bare Ru(0001), reaction [C4H9S]* + AlMe2(OiPr) → Me* + [C4H9S]AlMe(OiPr)* (AlMe2(OiPr) = isopropoxodimethylaluminium) at a full inhibitor layer of butanethiol (bound by BuSH → C4H9S* + ½ H2; 5.7 per nm²), less one molecule per cell,, 1.57 nm² cell, gas at 10 Pa / transition-state theory on optB88-vdW//r2SCAN+rVV10 (remark: not checked against measurements; from a constrained structure, not a true saddle; the top may be a constrained point on the way into the layer; with estimated vibrations) / decadic logarithm of the rate coefficient in s⁻¹ for reaction out of the adsorbed state at 250 °C: 8.9
amorphous SiO2 surface bearing 4.1 OH groups per nm², reaction O-[C3H9Si]* + AlMe3 → O-AlMe2* + [C3H9Si]Me (AlMe3 = trimethylaluminium) at a full inhibitor layer of (dimethylamino)trimethylsilane (bound by SiMe3(NMe2) + H* → SiC3H9* + C2H7N; 2.8 per nm²), 10 Pa gas pressure, 1.45 nm² cell / transition-state theory on ωB97M-V//r2SCAN+rVV10 (remark: not checked against measurements; one patch of a glass that a learned potential made; the slab has a lower form; with estimated vibrations) / decadic logarithm of the rate coefficient in s⁻¹ for reaction out of the adsorbed state at 250 °C: -8.0
amorphous Si3N4 with 4.3 NH2 and 4.3 NH per nm², reaction [C5H7O2]* + Ru(EtCp)(NC4H4) → EtCp* + [C5H7O2]Ru(NC4H4) (Ru(EtCp)(NC4H4) = (ethylcyclopentadienyl)(pyrrolyl)ruthenium) at a full inhibitor layer of acetylacetone (enol) (bound by Hacac + NH2* → C5H7O2* + NH3; 3.4 per nm²), 1.16 nm² cell, gas at 10 Pa / transition-state theory on rev-vdW-DF2//r2SCAN+rVV10 (remark: not checked against measurements; from a constrained structure, not a true saddle; its edge-sharing tetrahedra may be unusually reactive; one patch of a glass that a learned potential made; the slab has a lower form; with estimated vibrations) / decadic logarithm of the rate coefficient in s⁻¹ for reaction out of the adsorbed state at 250 °C: -57.5
amorphous Al2O3 with 7.2 OH per nm², reaction O-H* + Mo(PhEt)2 → O-Mo(PhEt)(PhEt·H)* (Mo(PhEt)2 = bis(ethylbenzene)molybdenum) at a full inhibitor layer of aniline (bound by aniline + OH* → C6H6N* + H2O; 4.5 per nm²), less one molecule per cell,, 1.11 nm² cell, gas at 10 Pa / transition-state theory on optB88-vdW//r2SCAN+rVV10 (remark: not checked against measurements; from a constrained structure, not a true saddle; one patch of a glass that a learned potential made; the slab has a lower form; with estimated vibrations) / decadic logarithm of the rate coefficient in s⁻¹ for reaction out of the adsorbed state at 250 °C: -54.5
aminated monoclinic HfO2(001) surface with 3.8 NH2 and 3.8 OH groups per nm² (all in bridging sites), reaction O-H* + SiMe3(NMe2) → O-SiMe3* + HNMe2 (SiMe3(NMe2) = (dimethylamino)trimethylsilane), 10 Pa gas pressure, 1.06 nm² cell / transition-state theory on HSE06-D3(BJ)//r2SCAN+rVV10 (remark: r2SCAN+rVV10 missed its lab check on sticking probabilities; a lower path may exist; the slab has a lower form; with estimated vibrations) / decadic logarithm of the rate coefficient in s⁻¹ for reaction out of the adsorbed state at 250 °C: -10.4